{"compound": "freestanding nanosheet of polar Pmn2_1-phase HfO2 with (110) faces and 2 cation layers", "system": "indexing cell: 3.4 × 5.1 × 3.8 Å, adsorbates: none", "method": "r2SCAN+rVV10", "remark": "not checked against measurements", "cation Bader charge averaged over cation layer 1 on both sides (layer 1 = outermost) [e]": 2.63}